Simulation summary

Task: estimate the PBEsol result for rhombohedral ThLa4 [No. 166].
Answer: clean-limit coherence length 31 nm, λep⟨(ħω)²⟩ 72 meV², superconducting gap anisotropy on the Fermi surface 25 %, London magnetic penetration depth of the defect-free crystal 74 nm and ω_log 7.0 meV

Task: estimate the PBEsol result for Li3Pb [Fm-3m].
Answer: clean-limit coherence length 1638 nm, λep⟨(ħω)²⟩ 249 meV², London magnetic penetration depth of the defect-free crystal 41 nm and ω_log 11.9 meV

Task: estimate the PBEsol result for cubic PdSbSe [No. 198].
Answer: clean-limit coherence length 2942 nm, λep⟨(ħω)²⟩ 96 meV², London magnetic penetration depth of the defect-free crystal 72 nm and ω_log 13.3 meV

Task: estimate the PBEsol result for cubic PtBiTe [No. 198].
Answer: clean-limit coherence length 544 nm, λep⟨(ħω)²⟩ 57 meV², superconducting gap anisotropy on the Fermi surface 73 %, London magnetic penetration depth of the defect-free crystal 62 nm and ω_log 8.1 meV

Task: estimate the PBEsol result for cubic PbIrTi6 [No. 200].
Answer: clean-limit coherence length 39 nm, λep⟨(ħω)²⟩ 202 meV², superconducting gap anisotropy on the Fermi surface 56 %, London magnetic penetration depth of the defect-free crystal 100 nm and ω_log 11.7 meV

Task: estimate the PBEsol result for monoclinic Nb4TaHf [No. 10].
Answer: clean-limit coherence length 19 nm, λep⟨(ħω)²⟩ 279 meV², superconducting gap anisotropy on the Fermi surface 23 %, London magnetic penetration depth of the defect-free crystal 54 nm and ω_log 12.8 meV

Q: What does PBEsol give for cubic In3Mg [No. 221]?
A: The clean-limit coherence length is 1204 nm, the λep⟨(ħω)²⟩ is 62 meV², the superconducting gap anisotropy on the Fermi surface is 42 %, the London magnetic penetration depth of the defect-free crystal is 28 nm and the ω_log is 7.8 meV.

Q: What does PBEsol give for tetragonal AcC2 [No. 139]?
A: The clean-limit coherence length is 1224 nm, the λep⟨(ħω)²⟩ is 791 meV², the London magnetic penetration depth of the defect-free crystal is 41 nm and the ω_log is 19.7 meV.

Task: estimate the PBEsol result for CaPdH2 [P4/mmm].
Answer: clean-limit coherence length 4704 nm, λep⟨(ħω)²⟩ 1896 meV², London magnetic penetration depth of the defect-free crystal 38 nm and ω_log 37.1 meV

Task: estimate the PBEsol result for cubic Cd4Ir [No. 229].
Answer: clean-limit coherence length 674 nm, λep⟨(ħω)²⟩ 51 meV², London magnetic penetration depth of the defect-free crystal 60 nm and ω_log 8.3 meV

Q: What does PBEsol give for tetragonal Pd2BaP2 [No. 123]?
A: The clean-limit coherence length is 7742 nm, the λep⟨(ħω)²⟩ is 157 meV², the London magnetic penetration depth of the defect-free crystal is 54 nm and the ω_log is 14.3 meV.

Task: estimate the PBEsol result for RuSn2 [I4/mcm].
Answer: clean-limit coherence length 300 nm, λep⟨(ħω)²⟩ 101 meV², superconducting gap anisotropy on the Fermi surface 119 %, London magnetic penetration depth of the defect-free crystal 46 nm and ω_log 10.6 meV